Computed values

## amorphous InGaZnO₄ (a-InGaZnO₄), In atom (bonded to 6 O; 3.83 Å from the defect) at interstitial H (charge -1; as H on metal; nearest metals Zn at 1.7 Å, Ga at 1.9 Å, In at 3.0 Å, In at 3.3 Å and Zn at 3.4 Å)
r²SCAN results
remark: not checked against measurements; a learned potential made the glass; usually not the lowest form at this charge; without the cell's charged background, about 0.2 eV higher per unit of positive charge; with the core hole its sign may differ
initial-state In 1s binding-energy shift (relative to its element's mean in the defect-free film): -0.14 eV
initial-state In 1s binding-energy shift (relative to the same atom without the defect): -0.10 eV